Computed values

Within PBEsol, Ti2RhPtGa2 (space group P-6m2) is found to have a mean density of states in a window of roughly ±0.2 eV centred on E_F of 0.576 states/eV per atom, a G_Hill of 50.69 GPa, a Hill-averaged Young's modulus of 139.0 GPa, an elastic modulus C11 of 315.3 GPa, an elastic modulus C12 of 160.1 GPa and an elastic modulus C13 of 112.9 GPa.
VMo2B2 (space group P4/mbm) was studied in r²SCAN, where its mean density of states in a window of roughly ±0.2 eV centred on E_F equals 0.464 states/eV per atom.
Within r²SCAN, Hf2WCu (space group P4/mmm) (in the unit cell of Ti2WCu) is found to have a mean density of states in a window of roughly ±0.2 eV centred on E_F of 0.740 states/eV per atom and a mean carrier speed at the Fermi energy of 4.734 10⁵ m/s.
ruthenium diboride (RuB2) (space group Pmmn) was studied in HISS, where its mean density of states in a window of roughly ±0.2 eV centred on E_F equals 0.102 states/eV per atom.
Within r²SCAN, ZrNbCSi (space group P-3m1) (in the unit cell of ZrNbCGe) is found to have a mean density of states in a window of roughly ±0.2 eV centred on E_F of 0.384 states/eV per atom.
ZrNb2 (space group Cmcm) was studied in LDA, where its mean density of states in a window of roughly ±0.2 eV centred on E_F equals 1.388 states/eV per atom.
Within r²SCAN, TiHf2NbC2 (space group Pm) is found to have a mean density of states in a window of roughly ±0.2 eV centred on E_F of 0.611 states/eV per atom, an unscreened plasma energy averaged over polarisation directions of 3.819 eV and a directionally averaged resistivity–mean free path product of 13.31 10⁻¹⁶ Ω m².
Within HSE06, Ca2RhAgN (space group P4/mmm) is found to have a mean density of states in a window of roughly ±0.2 eV centred on E_F of 0.346 states/eV per atom, a G_Hill of 43.03 GPa, a Hill-averaged Young's modulus of 109.1 GPa, an elastic modulus C11 of 120.5 GPa, an elastic modulus C12 of 22.77 GPa and an elastic modulus C13 of 45.12 GPa.
ZrAuGa2 (space group P4/mmm) was studied in optB88-vdW, where its mean density of states in a window of roughly ±0.2 eV centred on E_F equals 0.378 states/eV per atom and its mean carrier speed at the Fermi energy equals 6.139 10⁵ m/s.
Within HISS+SOC, SrAuSn3 (space group I4mm) is found to have a mean density of states in a window of roughly ±0.2 eV centred on E_F of 0.223 states/eV per atom.
Within rev-vdW-DF2, Sc5Co4Cu (space group P4/mmm) is found to have a mean density of states in a window of roughly ±0.2 eV centred on E_F of 0.534 states/eV per atom.
Within rMS-RPBEl, epsilon-Hf3N2 (pressurized to 4.5 GPa) is found to have a mean density of states in a window of roughly ±0.2 eV centred on E_F of 0.291 states/eV per atom.
CdMg2Cu2 (space group I4/mmm) was studied in r²SCAN (remark: doubtful), where its mean density of states in a window of roughly ±0.2 eV centred on E_F equals 0.303 states/eV per atom.
FeCu2Ga4 (space group I4/mmm) (-3% biaxial strain in the (100) plane) was studied in HSE06, where its mean density of states in a window of roughly ±0.2 eV centred on E_F equals 0.329 states/eV per atom, its strain energy E_s equals 21.06 meV atom⁻¹ and its mean biaxial stress (tension positive) equals -8.451 GPa.
Within LDA, ZrMoN (space group P4/nmm) ([110] axis strained by +1%, remaining dimensions unchanged) is found to have a mean density of states in a window of roughly ±0.2 eV centred on E_F of 0.433 states/eV per atom.
GaWCN (space group P3m1) (in the unit cell of AlWCN) was studied in LDA, where its mean density of states in a window of roughly ±0.2 eV centred on E_F equals 0.228 states/eV per atom and its mean carrier speed at the Fermi energy equals 4.566 10⁵ m/s.
Within rev-vdW-DF2, Y4ZnAl3 (space group P4/mmm) is found to have a mean density of states in a window of roughly ±0.2 eV centred on E_F of 0.502 states/eV per atom.
Within optPBE-vdW, YRu2Cu2C (space group P4/mmm) (on the lattice of YRu2Zn2C) is found to have a mean density of states in a window of roughly ±0.2 eV centred on E_F of 0.826 states/eV per atom.
MgPd2Ga (space group P4/mmm) was studied in TM (remark: doubtful: it relaxed to a cell whose proportions differ from the given one's by over 8%), where its mean density of states in a window of roughly ±0.2 eV centred on E_F equals 0.378 states/eV per atom and its mean carrier speed at the Fermi energy equals 7.332 10⁵ m/s.
Within r²SCAN, ScTiMn4 (space group F-43m) (remark: doubtful) is found to have a mean density of states in a window of roughly ±0.2 eV centred on E_F of 0.445 states/eV per atom, a spin polarisation near the Fermi level of 54.27 % and a largest local magnetic moment (spin contribution) of 1.451 μB.
Within LDA, NiCuTe (space group F-43m) (pressurized to 5 GPa) is found to have a mean density of states in a window of roughly ±0.2 eV centred on E_F of 0.449 states/eV per atom and a mean carrier speed at the Fermi energy of 6.786 10⁵ m/s.
Within LDA, TaRh2Al3 (space group P4/mmm) is found to have a mean density of states in a window of roughly ±0.2 eV centred on E_F of 0.360 states/eV per atom.
Sn2GeSi (space group P3m1) (+1.5% isotropic strain within the (11-20) plane) was studied in HSE12s, where its mean density of states in a window of roughly ±0.2 eV centred on E_F equals 0.143 states/eV per atom.
Within vdW-DF3-opt2, TiMoS2Se2 (space group P-6m2) is found to have a mean density of states in a window of roughly ±0.2 eV centred on E_F of 0.452 states/eV per atom.
Within PBEsol, In4AlPSb4 (space group R3m) is found to have a mean density of states in a window of roughly ±0.2 eV centred on E_F of 0.040 states/eV per atom.
Ru2Pt3 (space group R-3m) (+2.4% isotropic strain within the (0001) plane) was studied in optB86b-vdW, where its mean density of states in a window of roughly ±0.2 eV centred on E_F equals 1.183 states/eV per atom.
Mo2BSi (space group P6_3/mmc) was studied in LDA, where its mean density of states in a window of roughly ±0.2 eV centred on E_F equals 0.466 states/eV per atom.
Within MS1, ZrCuGaAl (space group Pmmm) is found to have a mean density of states in a window of roughly ±0.2 eV centred on E_F of 0.360 states/eV per atom and a mean carrier speed at the Fermi energy of 5.894 10⁵ m/s.
LiPd5As (space group P4/mmm) was studied in r²SCAN (remark: doubtful), where its mean density of states in a window of roughly ±0.2 eV centred on E_F equals 0.364 states/eV per atom.
BaPtGa (space group P6_3/mmc) was studied in MS2 (remark: doubtful), where its mean density of states in a window of roughly ±0.2 eV centred on E_F equals 0.664 states/eV per atom.
Within BEEF-vdW, MoFeCoSi (space group F-43m) is found to have a mean density of states in a window of roughly ±0.2 eV centred on E_F of 0.710 states/eV per atom, a mean carrier speed at the Fermi energy of 2.786 10⁵ m/s, a spin polarisation near the Fermi level of 63.35 %, a G_Hill of 75.68 GPa, a Hill-averaged Young's modulus of 204.7 GPa and an elastic modulus C11 of 292.1 GPa.
Within HSE06, Nb5Ag (space group Cmmm) (+3% uniaxial strain along [100]) is found to have a mean density of states in a window of roughly ±0.2 eV centred on E_F of 0.672 states/eV per atom, a strain energy E_s of 7.996 meV atom⁻¹ and a tension-positive uniaxial stress of 4.978 GPa.